DFT results

[r2SCAN] La2Y2In3 intermetallic (Cmmm, #65): per-atom electron population of the occupied La(5d) states = 2.2, occupied La 5d band centre relative to EF = -1.13 eV, per-atom electron population of the occupied La(4f) states = 0.1, occupied La 4f band centre relative to EF = -0.86 eV, per-atom electron population of the occupied Y(4d) states = 2.1, occupied Y 4d band centre relative to EF = -1.85 eV
[r2SCAN] CsPaN2 (R-3m): per-atom electron population of the occupied N(2p) states = 3.9, DOS-weighted average of E − E_VBM over occupied N 2p states = -1.45 eV
[r²SCAN+U] CrRhTiO6 (chromium rhodium titanium oxide) (P42nm, #102): per-atom electron population of the occupied Cr(3d) states = 4.0, occupied Cr 3d band centre relative to EF = -3.07 eV, per-atom electron population of the occupied Rh(4d) states = 6.9, occupied Rh 4d band centre relative to EF = -3.48 eV, per-atom electron population of the occupied Ti(3d) states = 1.8, occupied Ti 3d band centre relative to EF = -4.15 eV
[r2SCAN] V4Mo2In3C3 (C2/c): per-atom electron population of the occupied In(5p) states = 2.3, occupied In 5p band centre relative to EF = -3.74 eV, per-atom electron population of the occupied C(2p) states = 3.2, occupied C 2p band centre relative to EF = -4.99 eV
[r²SCAN+U+rVV10] CoCl2·6H2O (C2/m, #12): per-atom electron population of the occupied Cl(3p) states = 5.6, DOS-weighted average of E − E_VBM over occupied Cl 3p states = -1.41 eV
[r²SCAN+rVV10] GeSe3Si (C2/m, #12): per-atom electron population of the occupied Ge(4s) states = 1.8, DOS-weighted average of E − E_VBM over occupied Ge 4s states = -6.99 eV, per-atom electron population of the occupied Ge(4p) states = 2.0, per-atom electron population of the occupied Si(3p) states = 2.3, per-atom electron population of the occupied Se(4p) states = 4.4, DOS-weighted average of E − E_VBM over occupied Se 4p states = -3.21 eV
[r2SCAN] Bi2GdIO4 (P4/mmm, #123): per-atom electron population of the occupied Bi(6p) states = 1.5, DOS-weighted average of E − E_VBM over occupied Bi 6p states = -3.69 eV, per-atom electron population of the occupied O(2p) states = 5.0, DOS-weighted average of E − E_VBM over occupied O 2p states = -2.64 eV, per-atom electron population of the occupied I(5p) states = 5.5, DOS-weighted average of E − E_VBM over occupied I 5p states = -1.43 eV
[r²SCAN+rVV10] Ba2ZnGaN (P21/m): per-atom electron population of the occupied Ba(5p) states = 5.9, occupied Ba 5p band centre relative to EF = -13.16 eV, per-atom electron population of the occupied Zn(3d) states = 9.9, occupied Zn 3d band centre relative to EF = -7.06 eV, per-atom electron population of the occupied Ga(4s) states = 1.7, occupied Ga 4s band centre relative to EF = -5.59 eV
[r2SCAN] ScMgZnAl intermetallic (Pmmm, #47): per-atom electron population of the occupied Sc(3d) states = 2.2, occupied Sc 3d band centre relative to EF = -1.53 eV, per-atom electron population of the occupied Zn(3d) states = 10, occupied Zn 3d band centre relative to EF = -7.32 eV, per-atom electron population of the occupied Al(3p) states = 3.0, occupied Al 3p band centre relative to EF = -2.50 eV
[r2SCAN] Sc6Ga5Al intermetallic (Immm, #71): per-atom electron population of the occupied Al(3p) states = 2.3, occupied Al 3p band centre relative to EF = -2.86 eV
[r2SCAN] Pt2ZnIn2 (P-3m1): per-atom electron population of the occupied Pt(5d) states = 9.2, occupied Pt 5d band centre relative to EF = -3.35 eV, per-atom electron population of the occupied Zn(3d) states = 10, occupied Zn 3d band centre relative to EF = -7.32 eV, per-atom electron population of the occupied In(5s) states = 1.1, occupied In 5s band centre relative to EF = -6.36 eV
[r²SCAN+U] BaFe2CmO5 (P4/mmm, #123): per-atom electron population of the occupied Ba(5p) states = 5.9, DOS-weighted average of E − E_VBM over occupied Ba 5p states = -12.81 eV, per-atom electron population of the occupied Fe(3d) states = 5.9, DOS-weighted average of E − E_VBM over occupied Fe 3d states = -6.16 eV, Cm 6d electron count per atom (filled states) = 1.3, centre of the filled Cm 6d band with respect to the valence band maximum = -4.71 eV